Simulation summary

HSE06+SOC run on AgMgGaSe3 in Cm finished: intrinsic electrical conductivity in the most conductive direction divided by the relaxation time at 900 K = 0.0037 ×10¹⁸ per Ω m s, undoped σ/τ along the second-best conducting axis at 900 K = 0.0018 ×10¹⁸ per Ω m s, undoped σ/τ along the least conducting axis at 900 K = 0.0014 ×10¹⁸ per Ω m s
r2SCAN+U run on La4FeGa3O12 in P-1 finished: rms displacement u_rms of La along [100] at T = 298 K = 0.069 Å, root mean square displacement (RMSD) of La along the crystallographic b axis at 298 K = 0.074 Å, rms vibrational amplitude of lanthanum in the c direction at 298 K = 0.070 Å, rms displacement u_rms of Fe along [100] at T = 298 K = 0.060 Å, root mean square displacement (RMSD) of Fe along the crystallographic b axis at 298 K = 0.061 Å, rms vibrational amplitude of iron in the c direction at 298 K = 0.061 Å
r2SCAN+U run on Ba2U2O7 in Imma, at 300 K finished: cubic anharmonic force as a percentage of the harmonic force at classical thermal displacements = 15, percentage of the inverse lifetime of heat-carrying phonons due to four-phonon collisions = 20, percent of lattice heat conduction due to interband phonon tunneling = 31
HSE06+SOC run on BiTeSe3 in P21/m, holes finished: Seebeck coefficient (1e+18 cm⁻³ doping, 600 K) = -1 uV/K, Seebeck coefficient (1e+19 cm⁻³ doping, 600 K) = -1 uV/K, Seebeck coefficient (1e+20 cm⁻³ doping, 600 K) = 0 uV/K, Seebeck coefficient (1e+21 cm⁻³ doping, 600 K) = 1 uV/K
r2SCAN+SOC run on defect chalcopyrite CdGa2Te4 in I-4, holes finished: Seebeck coefficient (1e+18 cm⁻³ doping, 900 K) = 641 uV/K, Seebeck coefficient (1e+19 cm⁻³ doping, 900 K) = 445 uV/K, Seebeck coefficient (1e+20 cm⁻³ doping, 900 K) = 259 uV/K, Seebeck coefficient (1e+21 cm⁻³ doping, 900 K) = 106 uV/K
r2SCAN+SOC run on AlB2-type ZrB2 (remark: The undoped crystal's own electrons and holes change the coefficient by 10 μV/K or more up to 10²¹ per cm³ at 300 K, up to 10²¹ at 600 K and up to 10²¹ at 900 K, and the second set's often at heavier doping and lower temperature too. Those values, of which some even have their sign reversed, hang on the overlap, and on giving electrons and holes the same relaxation time. r2SCAN can close a real gap. HSE06 gives these bands no gap) finished: intrinsic a-axis conductivity normalised by the relaxation time τ at 300 K = 430 ×10¹⁸ per Ω m s, intrinsic a-axis conductivity normalised by the relaxation time τ at 600 K = 420 ×10¹⁸ per Ω m s, intrinsic a-axis conductivity normalised by the relaxation time τ at 900 K = 420 ×10¹⁸ per Ω m s, intrinsic σ/τ along c at 300 K = 390 ×10¹⁸ per Ω m s, intrinsic σ/τ along c at 600 K = 390 ×10¹⁸ per Ω m s, intrinsic σ/τ along c at 900 K = 390 ×10¹⁸ per Ω m s
PBEsol+SOC run on Ta4WMo in P4/mmm finished: superconducting transition temperature for μ* = 0.10 = 2.4 K, superconducting transition temperature for μ* = 0.16 = 0.85 K
r2SCAN+U run on Sc3MoO6 in R-3 finished: mean vibrational wavenumber of the Sc sublattice = 285 cm⁻¹, mean vibrational wavenumber of the Mo sublattice = 233 cm⁻¹, mean vibrational wavenumber of the O sublattice = 434 cm⁻¹
r2SCAN+SOC run on Be2GeSiAs4 in I-4 (remark: The undoped crystal's own electrons and holes change the coefficient by 10 μV/K or more up to 10¹⁸ per cm³ at 900 K, and the second set's often at heavier doping and lower temperature too. Those values hang on the gap, and on giving electrons and holes the same relaxation time. r2SCAN usually makes a gap too narrow. HSE06 gives these bands a gap of 1.15 eV) finished: Seebeck coefficient α at 600 K without doping = 30 uV/K, Seebeck coefficient α at 900 K without doping = 68 uV/K
DFT (r2SCAN) run on Ba3(BO3)2 in R-3c (remark: without LO-TO splitting) finished: top zone-centre optical mode = 1208 cm⁻¹
DFT (r2SCAN) run on LiLa(CN2)2 in P21/m finished: energy above the hull (EAH) = 0.0 meV per atom, cohesive energy of the solid = 5.86 eV per atom, calculated density = 3.67 g/cm^3
r2SCAN+SOC run on Ca4YO(BO3)3 in Cm, CB electrons finished: maximum PF/τ at 300 K = 3.7 ×10¹⁰ W/(m K² s), maximum PF/τ at 600 K = 11 ×10¹⁰ W/(m K² s), maximum PF/τ at 900 K = 18 ×10¹⁰ W/(m K² s)
r2SCAN+rVV10 run on AgGaSe2 in P-4m2 finished: phonon cutoff frequency = 285 cm⁻¹, highest LO phonon frequency at Γ = 285 cm⁻¹, average phonon frequency = 139 cm⁻¹, Debye temperature ΘD based on the mean phonon frequency ⟨ω⟩ = 266 K, widest phononic band gap = 19 cm⁻¹, phonon zero-point energy EZP = 25.8 meV per atom; vs observed: AgGaSe2 (chalcopyrite, I-42d): Debye temperature = 156 K
r2SCAN+rVV10 run on C2H3KS3 in P21/c (remark: without LO-TO splitting) finished: top zone-centre optical mode = 3121 cm⁻¹
r2SCAN+SOC run on cubic HfV2O7 in Pa-3, holes (remark: The holes are so heavy that they may hop rather than move in bands, which the calculation assumes) finished: Seebeck coefficient (1e+18 cm⁻³ doping, 600 K) = 810 uV/K, Seebeck coefficient (1e+19 cm⁻³ doping, 600 K) = 612 uV/K, Seebeck coefficient (1e+20 cm⁻³ doping, 600 K) = 413 uV/K, Seebeck coefficient (1e+21 cm⁻³ doping, 600 K) = 211 uV/K
DFT (r2SCAN) run on Sr2PdHfO6 in P21/c, at 600 K finished: median phonon mean free path for heat conduction = 7.7 nm, v_median of heat-carrying phonons = 2.9 km/s, median relaxation time of heat-carrying phonons = 2.5 ps